compound, symmetry, functional, result
tetragonal Sc₂Ni₃IrSn₄, "P4̄m2, tetragonal", DFT (r2SCAN), field gradient Vzz (Sc) 0.98 ×10²¹ V/m²; field gradient's asymmetry (Sc) 0.43; quadrupole coupling size (Sc) 5.20 MHz; highest NQR line (Sc) 1.09 MHz
cubic RbCaF₃, -, DFT (r2SCAN), field gradient Vzz (Rb) 0.00 ×10²¹ V/m²; field gradient Vzz (Ca) 0.00 ×10²¹ V/m²; field gradient Vzz (F) 0.28 ×10²¹ V/m²; field gradient's asymmetry (F) 0.00
orthorhombic Ca₂ScSe₃, "Fddd, orthorhombic", DFT (r2SCAN), field gradient Vzz (Sc) 0.24 ×10²¹ V/m²; field gradient's asymmetry (Sc) 0.55; quadrupole coupling size (Sc) 1.28 MHz; highest NQR line (Sc) 0.266 MHz
monoclinic Ca₃ZnCoO₆, "C2/c, monoclinic", r2SCAN+U, field gradient Vzz (Zn) -4.81 ×10²¹ V/m²; field gradient's asymmetry (Zn) 0.19; quadrupole coupling size (Zn) 14.2 MHz; highest NQR line (Zn) 4.23 MHz; field gradient Vzz (Co) -14.5 ×10²¹ V/m²; field gradient's asymmetry (Co) 0.56
rhombohedral K₃CeAc₃O₈, "R3̄m, rhombohedral", DFT (r2SCAN), field gradient Vzz (Ac) 52.9 ×10²¹ V/m²; field gradient's asymmetry (Ac) 0.38
monoclinic CsTlThTe₃, "P2₁/m, monoclinic", r2SCAN+rVV10, field gradient Vzz (Cs) 3.30 ×10²¹ V/m²; field gradient's asymmetry (Cs) 0.82; quadrupole coupling size (Cs) 0.273 MHz; highest NQR line (Cs) 0.054 MHz; field gradient Vzz (Tl) 8.68 ×10²¹ V/m²; field gradient's asymmetry (Tl) 0.76
hexagonal Sc₃Cu₂Zn₃, "P6̄2m, hexagonal", DFT (r2SCAN), field gradient Vzz (Sc) 2.60 ×10²¹ V/m²; field gradient's asymmetry (Sc) 0.60; quadrupole coupling size (Sc) 13.8 MHz; highest NQR line (Sc) 2.85 MHz; field gradient Vzz (Cu) 3.00 ×10²¹ V/m²; field gradient's asymmetry (Cu) 0.00
monoclinic Cs₃AcU₂Te₆, "C2/m, monoclinic", r2SCAN+rVV10, field gradient Vzz (Ac) 6.86 ×10²¹ V/m²; field gradient's asymmetry (Ac) 0.09
Pb2CdUS6, R3, r2SCAN+rVV10, field gradient Vzz (Cd) 2.86 ×10²¹ V/m²; field gradient's asymmetry (Cd) 0.00; field gradient Vzz (U) 4.95 ×10²¹ V/m²; field gradient's asymmetry (U) 0.00
hexagonal Sc₃Pd₂Zn₃, "P6̄2m, hexagonal", DFT (r2SCAN), field gradient Vzz (Sc) 3.11 ×10²¹ V/m²; field gradient's asymmetry (Sc) 0.05; quadrupole coupling size (Sc) 16.6 MHz; highest NQR line (Sc) 3.55 MHz; field gradient Vzz (Pd) 12.3 ×10²¹ V/m²; field gradient's asymmetry (Pd) 0.00
rhombohedral Li₂RhGe₂, "R3̄m, rhombohedral", DFT (r2SCAN), field gradient Vzz (Li) -0.07 ×10²¹ V/m²; field gradient's asymmetry (Li) 0.00; quadrupole coupling size (Li) 0.069 MHz; highest NQR line (Li) 0.035 MHz; field gradient Vzz (Rh) 1.74 ×10²¹ V/m²; field gradient's asymmetry (Rh) 0.00
BaZn2Ge2, I4/mmm, DFT (r2SCAN), field gradient Vzz (Ba) 5.10 ×10²¹ V/m²; field gradient's asymmetry (Ba) 0.00; quadrupole coupling size (Ba) 29.1 MHz; highest NQR line (Ba) 14.6 MHz; field gradient Vzz (Zn) -1.81 ×10²¹ V/m²; field gradient's asymmetry (Zn) 0.00
monoclinic Y₃Ru₂Ga₄, "C2/m, monoclinic", DFT (r2SCAN), field gradient Vzz (Ru) 3.98 ×10²¹ V/m²; field gradient's asymmetry (Ru) 0.71; quadrupole coupling size (Ru) 44.2 MHz; highest NQR line (Ru) 12.3 MHz
orthorhombic Bi₂MgO₅, "Cmcm, orthorhombic", DFT (r2SCAN), field gradient Vzz (Bi) -17.4 ×10²¹ V/m²; field gradient's asymmetry (Bi) 0.63; quadrupole coupling size (Bi) 177 MHz; highest NQR line (Bi) 28.5 MHz; field gradient Vzz (Mg) 1.12 ×10²¹ V/m²; field gradient's asymmetry (Mg) 0.50
tetragonal BaY₄Ag₅, "P4/mmm, tetragonal", DFT (r2SCAN), field gradient Vzz (Ba) -14.4 ×10²¹ V/m²; field gradient's asymmetry (Ba) 0.00; quadrupole coupling size (Ba) 82.2 MHz; highest NQR line (Ba) 41.1 MHz
hexagonal ordered Zr₂Sn₀.₅Si₀.₅C, "P6̄m2, hexagonal", DFT (r2SCAN), field gradient Vzz (Sn) -31.9 ×10²¹ V/m²; field gradient's asymmetry (Sn) 0.00; field gradient Vzz (Si) -8.33 ×10²¹ V/m²; field gradient's asymmetry (Si) 0.00; field gradient Vzz (C) 0.13 ×10²¹ V/m²; field gradient's asymmetry (C) 0.00
Sr2MgPd4Al3, P-4m2, DFT (r2SCAN), field gradient Vzz (Sr) -1.41 ×10²¹ V/m²; field gradient's asymmetry (Sr) 0.63; quadrupole coupling size (Sr) 10.4 MHz; highest NQR line (Sr) 1.68 MHz; field gradient Vzz (Mg) 1.13 ×10²¹ V/m²; field gradient's asymmetry (Mg) 0.00
NdFeO3, Pnma, r2SCAN+U, field gradient Vzz (Fe) 0.92 ×10²¹ V/m²; field gradient's asymmetry (Fe) 0.64
orthorhombic ScCr₆Ge₆, "Amm2, orthorhombic", DFT (r2SCAN), field gradient Vzz (Sc) 1.48 ×10²¹ V/m²; field gradient's asymmetry (Sc) 0.26; quadrupole coupling size (Sc) 7.89 MHz; highest NQR line (Sc) 1.68 MHz
triclinic C₁₃H₉BrO, "P1̄, triclinic", r2SCAN+rVV10, field gradient Vzz (O) -18.1 ×10²¹ V/m²; field gradient's asymmetry (O) 0.24; quadrupole coupling size (O) 11.2 MHz; highest NQR line (O) 3.32 MHz; field gradient Vzz (Br) 72.5 ×10²¹ V/m²; field gradient's asymmetry (Br) 0.14
cubic Cs₂RbRuF₆, "Fm3̄m, cubic", DFT (r2SCAN), field gradient Vzz (F) 10.6 ×10²¹ V/m²; field gradient's asymmetry (F) 0.00
cubic Zr₆Os₇Ga₁₆, "Fm3̄m, cubic", DFT (r2SCAN), field gradient Vzz (Zr) 8.91 ×10²¹ V/m²; field gradient's asymmetry (Zr) 0.00; quadrupole coupling size (Zr) 37.9 MHz; highest NQR line (Zr) 11.4 MHz
monoclinic V₂MoS₆, "C2/m, monoclinic", r2SCAN+rVV10, field gradient Vzz (V) -4.71 ×10²¹ V/m²; field gradient's asymmetry (V) 0.17; quadrupole coupling size (V) 5.93 MHz; highest NQR line (V) 1.27 MHz; field gradient Vzz (Mo) -10.2 ×10²¹ V/m²; field gradient's asymmetry (Mo) 0.34
triclinic CaP₃, "P1̄, triclinic", DFT (r2SCAN), field gradient Vzz (Ca) 1.80 ×10²¹ V/m²; field gradient's asymmetry (Ca) 0.82; quadrupole coupling size (Ca) 1.78 MHz; highest NQR line (Ca) 0.353 MHz